First-principles data

Within transition-state theory on optB88-vdW//r²SCAN+rVV10, WF6 adsorbed on a full inhibitor layer of (dimethylamino)trimethylsilane (bound by SiMe3(NMe2) + H* → SiC3H9* + C2H7N; 2.8 per nm²) on a-SiO2 (4.1 OH/nm²) (1.45 nm² periodic slab, gas held at 10 Pa) (remark: not checked against measurements; one patch of a glass that a learned potential made; the slab has a lower form; with estimated vibrations) is found to have a log10 of the equilibrium fractional coverage by the intact molecule, ignoring reactions (400 °C) of -9.3.